First-principles data

[HSE06 hybrid DFT] La2O2Sb (#139), (101) surface, 7.7 Å thick film (remark: doubtful: the cells may differ in a second way, such as a distortion that only some of them made, so their differences needn't come from the stated change): density of states within about 0.2 eV of the Fermi energy = 0.203 states/eV per atom
[DFT (PBEsol)] Cd4ZnS4Te (I-4m2): minimum optical phonon frequency ω_min at the Γ point (imaginary modes negative) = 28.27 cm^-1
[r2SCAN meta-GGA] GeSc4SiZn6 (#42): density of states within about 0.4 eV of the Fermi energy = 0.513 states/eV per atom
[DFT-LDA] B2CaS4 (#9), neutral B vacancy (3-fold site), 42-atom simulation cell, with respect to the elemental phases (remark: doubtful: it includes the strain energy of another functional's geometry): formation energy E_f = 2.31 eV
[r2SCAN meta-GGA] LaTaN2O (P21/m): E_f = -2.15 eV atom⁻¹
[r2SCAN+SOC] Ag5Sn (R32), Pb substituting for Ag (next to 10 Ag and 2 Sn), 1 in 20 (remark: doubtful: it includes the strain energy of another functional's geometry): substitution energy E_sub = 0.51 eV
[DFT-LDA] AlCa5Mg4 (#123), (101) surface, 7.6 Å thick film (remark: doubtful): density of states within about 0.2 eV of the Fermi energy = 0.985 states/eV per atom
[HSE03] Ba2CuAg3O4 (C2/m): computed band gap = 2.78 eV
[HSE06 hybrid DFT] Cu2H3KO10S2 (#12), neutral O vacancy (site 3 of 4), 36-atom host supercell (remark: doubtful): computed widest DOS gap near the Fermi level EF = 2.829 eV
[HSE06 hybrid DFT] As2In5P2Sb (#8), neutral H in an interstitial position, 30-atom simulation cell, with respect to the elemental phases (remark: doubtful: it includes the strain energy of another functional's geometry): formation energy E_f = 1.68 eV
[DFT-LDA] L12 Mn3Sb, (111) surface, 4.3 Å thick film (remark: doubtful: it includes the strain energy of another functional's geometry): surface formation energy = 1.29 J m-2
[DFT (PBEsol)] Pu4As3P (Pm-3m), Zn substituting for P, 1 in 4: density of states within about 0.4 eV of the Fermi energy = 3.077 states/eV per atom, near-EF spin polarization = 95.09 %, total spin moment per cell = 82.44 μ_B, maximum local spin moment = 4.692 μ_B
[DFT (PBEsol)] AsIn5Sb4 (#8): E_f = -0.09 eV atom⁻¹
[PBEsol+DMFT] SnV, (10-11)-oriented film, thickness ≈ 8 Å, In substituted for the outermost Sn: computed band gap = 0.00 eV
[r2SCAN+rVV10] AsPSr2Zn (#11): electron effective mass m* = 0.55 m_e
[r2SCAN meta-GGA] Ba2BrH3 (#164), S replacing Br, 1 out of 9: lattice constant a = 4.452 Å, cell parameter along the c axis = 7.588 Å, average distance from the dopant site to its 14 nearest neighbors = 3.543 Å, per-atom volume change ΔV/V0 = -0.651 %
[rev-vdW-DF2] half-Heusler AsLiZn (#216), neutral As vacancy, 48-atom host supercell (remark: doubtful): total spin moment per cell = 0.331 μ_B, maximum local spin moment = 0.015 μ_B
[r2SCAN meta-GGA] ScCuOS (P4/nmm) (remark: doubtful: it includes the strain energy of another functional's geometry): E_f = -2.10 eV atom⁻¹
[r2SCAN+SOC] PtSc2Sn (#11), (010) surface, 4.4 Å thick film: ionization energy = 3.89 eV
[vdW-DF2] S2SeTeZn4 (#115), O replacing S, 1 out of 8 (remark: doubtful: it includes the strain energy of another functional's geometry): substitution energy E_sub = -0.51 eV
[r2SCAN meta-GGA] As3P2Sb3Zn4 (#1): density ρ = 5.193 g cm⁻³, average nearest-neighbor distance = 2.413 Å, lattice constant a = 6.775 Å, b-axis lattice constant = 7.027 Å, cell parameter along the c axis = 7.064 Å, average distance between Sb and its 4 nearest neighbours = 2.615 Å
[r2SCAN meta-GGA] InGa2AsSb2 (Imm2), Si substituting for As, 20% Si: lattice constant a = 4.318 Å, b-axis lattice constant = 12.91 Å, cell parameter along the c axis = 6.142 Å, average distance from the dopant site to its 4 nearest neighbors = 2.483 Å, per-atom volume change ΔV/V0 = -0.355 %
[DFT (PBEsol)] NbS6SnW, Se replacing S (next to 2 Nb and 1 W) in a sheet, 1 out of 30: density of states within about 0.4 eV of the Fermi energy = 0.350 states/eV per atom
[PET-OMat-S (machine-learned potential)] Al9Cu2Ni2Pt2 (#164), neutral Al vacancy (next to 6 Al, 4 Cu and 1 Pt), 45-atom simulation cell, with respect to the elemental phases: formation energy E_f = 1.57 eV